First-principles data

RPBE//rev-vdW-DF2 predicts that the reaction Rh(hfac)(CO)2(g) + Zn(C2H5)2(g) → Rh(s) + Zn(C2H5)(hfac)(g) + 1/2 C2H4(g) + 1/2 C2H6(g) + 2 CO(g) (hfac: hexafluoroacetylacetonate) (remark: this method missed its lab check, putting depositions too far uphill) has an electronic reaction energy of 0.61 eV, a reaction free energy with each gas at 1 bar (200 °C) of -0.87 eV, a reaction free energy with each gas at 1 bar (300 °C) of -1.15 eV and a reaction free energy with each gas at 1 bar (400 °C) of -1.43 eV. HSE06 on r²SCAN geometries predicts that the (110) antiphase boundary in cubic ZnTe (F$\bar{4}$3m, cubic) (after in-plane rigid-body translation from the ideal structure, hole concentration 10×10²⁰ cm⁻³) (remark: not checked against measurements; the cell has little or no gap) has a fault energy of 987 mJ/m². r²SCAN on r²SCAN+rVV10 geometries gives La on the Hf sublattice paired with a missing O atom at the 180° ferroelectric domain wall on (010) in polar orthorhombic (Pca2₁) HfO$_{2}$ (DW with no tetragonal-mode reversal or polar-layer shift, charge state +1, complex at (0, 0, 0) and (-0.25, -0.25, -0.25) of the nonpolar parent, 3-coordinate O site, 53 Å² of DW per complex) (remark: not checked against measurements; the defect's form is only metastable; uncorrected for its images' field, which can attract the wall; the defect changes its form as the wall passes) a size of its energy difference between the two domains of 0.297 eV. RPBE + a Boltzmann size-effect model gives Heusler AlHfCu$_{2}$ (no grain boundaries, completely diffuse surface scattering, orientation average) (remark: not checked against measurements; its bulk resistivity comes from a calculation that missed its lab check) a square-wire resistivity at 295 K (5 nm wide) of 37.6 μΩ cm, a square-wire resistivity at 295 K (10 nm wide) of 25.1 μΩ cm, a square-wire resistivity at 295 K (20 nm wide) of 19.0 μΩ cm and a square-wire resistivity at 295 K (50 nm wide) of 15.5 μΩ cm.